Compound; Symmetry; Case; Functional; Energy difference ΔE with respect to the unstrained lattice [meV per atom]; ⟨σ∥⟩ (tension positive) [GPa]
Mg3ZnO4; R3m; +2% biaxial strain in the (0001) plane, other dimensions held; rigid-ion Morse (force field); 9.255; 7.457